DFT results

Calculations on aqueous W-O scission with the HF/H₃O⁺ pair as the etchant (WO₂(OH)-OWO₂OH cluster for WO₃) (reactants plus 3 explicit H2O, preformed etchant complex conc. 1 M, incoming group attaches to the metal first) with r2SCAN-D4/SMD//B3LYP-D4 (remark: this method missed its lab check; includes the metal's uptake of water; the metal may hold too few waters; forms with a further bridge, which can be much lower, were left out) yield a ΔG(separated reactants → reactant complex) at 25 °C of 7.1 kJ/mol, a Gibbs free energy of the first transition state (W-F bond formation and H transfer) relative to the separated reactants at 25 °C of 17.6 kJ/mol, a free energy of intermediate 1 (bond not yet cleaved, new ligand other than water bound to the metal) at 25 °C with respect to the separated reactants of -50.1 kJ/mol, a free energy of the hydrogen-transfer transition state TS2 with respect to the isolated reactants at 25 °C of -35.4 kJ/mol, a free energy of intermediate 2, with the bond unbroken and a new non-aqua ligand on the metal centre, relative to the isolated reactants at 25 °C of -30.5 kJ/mol and a G(TS3, W-O breaking) − ΣG(isolated reactants) at 25 °C of 2.8 kJ/mol. With PBE0-D3(BJ)/SMD//B3LYP-D4, we obtain for the aqueous cleavage of the Si-Sb bond of SiH2(OH)-SbH2 (a cluster model of antimony-doped silicon) by OH⁻ (3 added explicit waters, c(etchant) = 1 mol/L, along the associative path) (remark: this method missed its lab check) a ΔG(separated reactants → reactant complex) at 25 °C of -13.3 kJ/mol, a relative Gibbs energy of TS1 (Si-O formation, 25 °C, separated reactants taken as zero) of 44.4 kJ/mol, a G_rel of the 1st intermediate (adduct, T = 25 °C, referenced to separated reactants) of 6.3 kJ/mol, a ΔG(IM2) relative to isolated reactants (bond cleaved, new group on central atom, T = 25 °C) of -45.6 kJ/mol, a Gibbs energy ΔG of transition state 3 (hydrogen transfer step) with respect to infinitely separated reactants at 25 °C of -17.2 kJ/mol and a relative free energy of the product complex (PC) at 25 °C, with the sum of the isolated reactants set to zero of -65.7 kJ/mol. Calculations on aqueous-phase silicon–oxygen bond scission by F⁻ in silicon oxynitride modeled as the Si(OSiH₃)₂(NH₂)-OSiH₃ cluster (3 added explicit waters, c(etchant) = 1 mol/L, along the associative path) with LC-ωPBE-D3(BJ)/SMD//B3LYP-D4 (remark: this method missed its lab check) yield a ΔG(separated reactants → reactant complex) at 25 °C of 44.3 kJ/mol, a Gibbs free energy of the intermediate (adduct) relative to the separated reactants at 25 °C of 36.5 kJ/mol, a ΔG of TS2 vs. separated reactants (Si–O cleavage, 25 °C) of 82.3 kJ/mol and a relative free energy of the product complex (PC) at 25 °C, with the sum of the isolated reactants set to zero of 16.0 kJ/mol. Calculations on the oxidation of the Si–Si bond in the silicon cluster model SiH₂(OH)-Si(OH)₃ by HO₂⁻ in aqueous solution (multistep oxidation in 1 M etchant with 3 extra explicit solvent waters) with DLPNO-CCSD(T)/CBS//B3LYP-D4 plus ωB97M-V/SMD solvation (remark: this method missed its lab check) yield a ΔG(separated reactants → reactant complex) at 25 °C of -18.5 kJ/mol, a Gibbs free energy of the first transition state (Si-O bond formation and H transfer) relative to the separated reactants at 25 °C of 12.7 kJ/mol, a Gibbs free energy of the intermediate (adduct) relative to the separated reactants at 25 °C of -9.7 kJ/mol, a Gibbs energy at 25 °C of the second activated complex (formation of Si–O, scission of Si–Si and O–O, transfer of hydrogen) taking the separated reactants as zero of 11.6 kJ/mol and a relative free energy of the product complex (PC) at 25 °C, with the sum of the isolated reactants set to zero of -607.5 kJ/mol. Calculations on the aqueous cleavage of the Si-Si bond of SiH(OH)-SiH2 in the ring SiH(OH)(SiH2)3 (a cluster model of amorphous silicon) by HF2⁻ (3 added explicit waters, c(etchant) = 1 mol/L, along the associative path) with PBE0-D3(BJ)/SMD//B3LYP-D4 (remark: this method missed its lab check) yield a ΔG(separated reactants → reactant complex) at 25 °C of 20.9 kJ/mol, a relative Gibbs energy of TS1 (Si-F formation, 25 °C, separated reactants taken as zero) of 50.3 kJ/mol, a G_rel of the 1st intermediate (adduct, T = 25 °C, referenced to separated reactants) of 26.1 kJ/mol, a ΔG(separated reactants → TS2) for Si–Si bond cleavage at 25 °C of 30.8 kJ/mol, a ΔG(IM2) relative to isolated reactants (bond cleaved, new group on central atom, T = 25 °C) of 0.4 kJ/mol and a ΔG(separated reactants → TS3) at 25 °C with 2 H transfers in TS3 of 6.9 kJ/mol. With r2SCAN-D4/SMD//B3LYP-D4, we obtain for Si(CH₃)(OH)₂–OSiH₃ + H₃PO₄ (aqueous Si–O cleavage, low-k organosilicate cluster model) (3 added explicit waters, c(etchant) = 1 mol/L, along the associative path) (remark: this method missed its lab check) a ΔG(separated reactants → reactant complex) at 25 °C of 13.2 kJ/mol, a relative Gibbs energy of TS1 (Si-O formation, 25 °C, separated reactants taken as zero) of 67.8 kJ/mol, a Gibbs free energy of the intermediate (adduct) relative to the separated reactants at 25 °C of 62.3 kJ/mol, a Gibbs energy of the Si–O cleavage/H-transfer transition state TS2 at 25 °C relative to the reactants at infinite separation of 75.2 kJ/mol and a relative free energy of the product complex (PC) at 25 °C, with the sum of the isolated reactants set to zero of 14.8 kJ/mol. Calculations on the aqueous cleavage of the Si-Ge bond of Si(SiH3)2(OH)-GeH3 (a cluster model of SiGe) by OH⁻ (3 further explicit waters, etchant at 1 mol/L, direct path with no adduct) with r2SCAN-D4/SMD//B3LYP-D4 (remark: this method missed its lab check) yield a ΔG(separated reactants → reactant complex) at 25 °C of -22.8 kJ/mol, a ΔG(TS1) vs. separated reactants (Si-O forms, Si-Ge breaks, 25 °C) of 37.6 kJ/mol, a G(intermediate) − G(separated reactants) at 25 °C (bond broken, new group on the center) of -20.1 kJ/mol, a free energy of the hydrogen-transfer transition state TS2 with respect to the isolated reactants at 25 °C of -14.2 kJ/mol and a relative free energy of the product complex (PC) at 25 °C, with the sum of the isolated reactants set to zero of -79.9 kJ/mol. Calculations on the aqueous Si(OSiH₃)(OH)₂-OSiH₃ + NH₃ reaction (Si–O cleavage, SiO₂ cluster model) (3 added explicit waters, c(etchant) = 1 mol/L, along the associative path) with r2SCAN-D4/SMD//B3LYP-D4 (remark: this method missed its lab check) yield a ΔG(separated reactants → reactant complex) at 25 °C of 3.4 kJ/mol, a relative Gibbs energy of TS1 (Si-N formation, 25 °C, separated reactants taken as zero) of 53.5 kJ/mol, a G_rel of the 1st intermediate (adduct, T = 25 °C, referenced to separated reactants) of 40.4 kJ/mol, a Gibbs energy at 25 °C of the second transition state, where the silicon–oxygen bond forms, referenced to infinitely separated reactants of 83.3 kJ/mol, a free energy of intermediate 2 (an adduct) with respect to the isolated reactants at 25 °C of 79.0 kJ/mol and a ΔG(separated reactants → TS3) at 25 °C with 3 H transfers in TS3 of 107.9 kJ/mol. With r2SCAN-D4/SMD//B3LYP-D4, we obtain for the aqueous cleavage of the Si-O bond of Si(CH3)3-OSiH3 (a cluster model of a low-k organosilicate) by H2F3⁻ (3 further explicit waters, etchant at 1 mol/L, direct path with no adduct) (remark: this method missed its lab check) a ΔG(separated reactants → reactant complex) at 25 °C of 26.6 kJ/mol, a transition-state free energy at 25 °C for silicon–fluorine bond formation, silicon–oxygen bond cleavage and 2 hydrogen transfers, referenced to infinitely separated reactants of 80.4 kJ/mol and a relative free energy of the product complex (PC) at 25 °C, with the sum of the isolated reactants set to zero of 19.4 kJ/mol. Calculations on the aqueous cleavage of the Si-O bond of Si(OH)3-OH by F⁻ with NH4⁺ (associative mechanism, 3 additional explicit waters, preformed etchant complex at 1 mol/L) with r2SCAN-D4/SMD//B3LYP-D4 (remark: this method missed its lab check) yield a ΔG(separated reactants → reactant complex) at 25 °C of 4.9 kJ/mol, a relative Gibbs energy of TS1 (Si-F formation, 25 °C, separated reactants taken as zero) of 40.6 kJ/mol, a Gibbs free energy of the intermediate (adduct) relative to the separated reactants at 25 °C of 23.4 kJ/mol, a Gibbs energy of the Si–O cleavage/H-transfer transition state TS2 at 25 °C relative to the reactants at infinite separation of 50.3 kJ/mol and a relative free energy of the product complex (PC) at 25 °C, with the sum of the isolated reactants set to zero of 18.0 kJ/mol. With PBE0-D3(BJ)/SMD//B3LYP-D4, we obtain for the HF-promoted aqueous hydrolysis of the Si-Si bond of Si(SiH₃)(OH)₂-SiH₃ (Si cluster model) (extra explicit H2O: 3, etchant: 1 mol/L, pathway: direct, no adduct) (remark: this method missed its lab check) a ΔG(separated reactants → reactant complex) at 25 °C of 18.3 kJ/mol, a G_rel of TS1 (Si-O formation, Si-Si scission, H transfer, T = 25 °C, isolated reactants as zero) of 95.5 kJ/mol, a G(intermediate) − G(separated reactants) at 25 °C (bond broken, new group on the center) of 90.7 kJ/mol, a G(TS2, 2 H transfers) − G(separated reactants) at 25 °C of 88.7 kJ/mol and a relative free energy of the product complex (PC) at 25 °C, with the sum of the isolated reactants set to zero of -72.2 kJ/mol. With PBE0-D3(BJ)/SMD//B3LYP-D4, we obtain for aqueous Si-N acid hydrolysis of Si(OH)₃-NH₂ (SiN cluster model) with H₃O⁺ (no further explicit waters, etchant at 1 mol/L, associative path) (remark: this method missed its lab check; with so few waters the separated reactants lie too high, so the etchant seems too reactive) a ΔG(separated reactants → reactant complex) at 25 °C of -73.8 kJ/mol, a relative Gibbs energy of TS1 (Si-O formation, 25 °C, separated reactants taken as zero) of -64.9 kJ/mol, a Gibbs free energy of the intermediate (adduct) relative to the separated reactants at 25 °C of -66.0 kJ/mol, a Gibbs energy of the Si–N cleavage/H-transfer transition state TS2 at 25 °C relative to the reactants at infinite separation of 3.7 kJ/mol and a relative free energy of the product complex (PC) at 25 °C, with the sum of the isolated reactants set to zero of -139.2 kJ/mol.